Calculated properties

GGA-PBEsol predicts that KCsBrI (P4mm) (under biaxial strain of -2% in the (100) plane) has an elastic strain energy of 1.701 meV atom⁻¹ and a mean in-plane stress σ_∥ (positive = tensile) of -0.284 GPa.
GFN1-xTB (tight binding) predicts that Si2GeSn (R3m) (ε_biax = -3.6% in the (0001) plane, all other strains zero) has an elastic strain energy of 37.76 meV atom⁻¹ and a mean in-plane stress σ_∥ (positive = tensile) of -7.274 GPa.
GGA-PBEsol predicts that ZnMgO2 (P-6m2) (under biaxial strain of -0.5% in the (10-10) plane) has an elastic strain energy of 0.338 meV atom⁻¹ and a mean in-plane stress σ_∥ (positive = tensile) of -0.836 GPa.
PET-OMat-S (machine-learned potential) predicts that SnHfO4 (Cmmm) (under biaxial strain of +1% in the (001) plane) has an elastic strain energy of 2.403 meV atom⁻¹ and a mean in-plane stress σ_∥ (positive = tensile) of 2.991 GPa.
CHGNet 0.3.0 (machine-learned potential) gives In3AlSc2N6 (P1) (under biaxial strain of +1.5% in the (010) plane) an elastic strain energy of 2.651 meV atom⁻¹ and a mean in-plane stress σ_∥ (positive = tensile) of 1.909 GPa.
PET-MAD-S 1.6+D3(BJ) (machine-learned potential) predicts that Ga3In5Se6S2 (P3m1) (-0.8% strain applied along the [0001] axis) has an elastic strain energy of 0.226 meV atom⁻¹ and a tension-positive uniaxial stress of -0.344 GPa.
MEAM (force field) predicts that Fe3Co (Cmmm) (+1.5% uniaxial strain along [001]) has an elastic strain energy of 1.807 meV atom⁻¹ and a tension-positive uniaxial stress of 3.339 GPa.
GGA-PBEsol gives alpha-Ge3N4 (ε_biax = +2% in the (10-10) plane, all other strains zero) an elastic strain energy of 12.46 meV atom⁻¹ and a mean in-plane stress σ_∥ (positive = tensile) of 7.723 GPa.